[r2SCAN] Cd3ZnO4 [P-43m]: minimum optical phonon frequency ω_min at the Γ point (imaginary modes negative) = 75.02 cm^-1, average κL at 300 K = 10.36 W/(m K), direction-averaged lattice contribution to the thermal conductivity at 300 K with every element isotopically pure = 10.72 W/(m K)
[r2SCAN+D3(BJ)] GaAlSe3 [Cmc2_1]: computed bandgap energy = 2.19 eV
[PET-OMat-S (machine-learned potential)] YPt5Al2 [I4/mmm]: compression modulus = 170 GPa
[r2SCANh] K2NaBi [P6_3/mmc]: computed bandgap energy = 0.68 eV
[SevenNet-l3i5 (machine-learned potential)] TaNbCo [Fmmm]: atomic volume = 15.7 Å³/atom
[EAM (force field)] MgTi2Au3 [P4/mmm] (remark: doubtful: it relaxed to a cell whose proportions differ from the given one's by over 8%): compression modulus = 99 GPa
[HSE06+D3] AgH4MoNO4 [I-4] (remark: doubtful: two programs disagree under rVV10): lattice parameter along the a axis = 7.083 Å
[PBEsol] AgHBrI [Pm]: conduction-band effective mass = 0.37 mₑ
[r2SCAN] SrCaLi2Sn2 [P-3m1]: minimum optical phonon frequency ω_min at the Γ point (imaginary modes negative) = 70.28 cm^-1
[TM] WPt2Cu [P4/mmm], +1.5% (100) biaxial strain, out-of-plane dimension fixed: density of electronic states g(E) within roughly 0.2 eV on either side of the Fermi level = 0.475 states/eV per atom, ⟨vF⟩ = 5.421 10⁵ m/s, energy difference ΔE with respect to the unstrained lattice = 10.28 meV per atom, mean biaxial stress (tension positive) = 8.241 GPa
[HSE06] Pb3CdS2Se2 [R3m]: minimum optical phonon frequency ω_min at the Γ point (imaginary modes negative) = 35.73 cm^-1
[MACE-MPA-0 (machine-learned potential)] BaLaIr2Ge6 [Amm2], in the unit cell of BaSrIr2Ge6 (remark: without LO-TO splitting): ω_max(Γ) = 235 cm^-1
[LDA] AsTe2 [C2/m]: E_f = 0.04 eV atom⁻¹
[PBEsol] CaZnAg4 [F-43m]: isotropically averaged Drude plasma energy = 5.562 eV, orientationally averaged ρλ figure of merit = 11.42 10⁻¹⁶ Ω m², Poisson's ratio (Voigt–Reuss–Hill average) = 0.393, vL (polycrystal) = 3.666 km s⁻¹, speed of sound (shear waves, polycrystal) = 1.540 km s⁻¹, Debye temperature from elastic constants = 193.5 K
[SOGGA] LaZnPN [R3m]: E_f = -0.69 eV atom⁻¹
[GW (G0W0 from PBEsol)] Sc3GaAl2N6 [P3m1], in the unit cell of In3GaAl2N6: computed direct gap Eg,dir = 3.990 eV